Simulation summary

At the r2SCAN+D3(BJ) level, a neutral As vacancy (VAs) (site 3 of 3) in Ga₂NAs (Pm, No. 6) (relative to the pure elements, supercell of 24 atoms) shows a defect formation enthalpy ΔHf of 1.84 eV.

According to r2SCAN+D4, neutral interstitial F (Fᵢ) in FrIBrCl (R3m, No. 160) (relative to the pure elements, supercell of 32 atoms) has a defect formation enthalpy ΔHf of -0.79 eV.

At the r2SCAN level, a neutral Ti vacancy in TiWMn4 (F-43m) (24-atom cell, from the pure elements) shows a defect formation enthalpy ΔHf of 3.77 eV.

At the PBEsol level, a neutral O vacancy (site 1 of 3) in Ti4CO5 (P-1) (30-atom cell, from the pure elements) shows a defect formation enthalpy ΔHf of 5.35 eV.

According to LDA, a neutral Sc antisite on the Al site (ScAl) (site 1 of 2) in Sc₄AgAl₃ (Pmmm, No. 47) (relative to the pure elements, supercell of 32 atoms) (remark: doubtful: it includes the strain energy of another functional's geometry) has a defect formation enthalpy ΔHf of 0.82 eV.

According to r2SCAN, a neutral Ge vacancy (VGe) (10-fold site) in BaRh₆Ge₄ (P6̄m2, No. 187) (relative to the pure elements, supercell of 33 atoms) has a defect formation enthalpy ΔHf of 3.15 eV.

At the GAM level, neutral interstitial O (Oᵢ) in La₂Ir₄Sn₃Sb (P4̄m2, No. 115) (relative to the pure elements, supercell of 30 atoms) (remark: doubtful: it includes the strain energy of another functional's geometry) shows a defect formation enthalpy ΔHf of -1.54 eV.

At the r2SCAN+SOC level, a neutral Pt vacancy (VPt) (5-fold site) in La₂Pt₃AuAl₄ (P4̄m2, No. 115) (relative to the pure elements, supercell of 40 atoms) (remark: doubtful: it includes the strain energy of another functional's geometry) shows a defect formation enthalpy ΔHf of 3.33 eV.